Calculated properties

TaHf₂C (P2₁/m, #11) by DFT-r2SCAN => mass per unit volume 13.65 g/cc, signed distance to the hull of all other phases (positive above) 43 meV atom⁻¹
Cu₃AsTe₄ (Cm, #8) by r2SCAN+rVV10 => bulk modulus B 48 GPa
HgLiNaO₂ (P4/nmm, #129), (0 0 1) facet by DFT-r2SCAN => surface formation energy 0.42 J/m2
PbYSr₂N (P4/mmm, #123) by r2SCAN+rVV10 => ΔE_f -0.99 eV atom⁻¹
Sn₂Cr₂S₅ (Cmcm, #63) by r2SCAN+rVV10 => largest atom-resolved magnetic moment 2.92 Bohr magnetons, magnetisation μ_0M 0.40 T, magnitude of the spin polarization at the Fermi level 90 %, energy of the lowest non-ferromagnetic order relative to the ferromagnetic state 42 meV per magnetic atom
CrInO₃ (R3c, #161) by DFT-r2SCAN (remark: not an altermagnet) => maximum spin polarization of the current over all directions 0.00 %, largest altermagnetic band splitting 0.00 eV, avg. altermagnetic splitting ΔE_avg 0.000 eV
In₂₃C₄₀F₃₇ (P1̄, #2) by r2SCAN+rVV10 => ΔE_f -1.38 eV atom⁻¹
Co₈Mn₄Ge₃P (I4/mmm, #139) by DFT-r2SCAN => net spin moment 1.31 μB/atom
PdNa₂Te₂ (Cmc2₁, #36) by r2SCAN+rVV10 => shear modulus 10.7 GPa, Young's modulus E 28.6 GPa
Mn₂Ti₃N (R32, #155) by DFT-r2SCAN => bulk modulus B 136 GPa
GaSc₂Sr₂BaLiAs₂O₅ (Cmme, #67) by DFT-r2SCAN => shear modulus 55 GPa, Young's modulus E 135 GPa
InPtY (Pnma, #62) by DFT-r2SCAN => net spin moment 0.00 μB/atom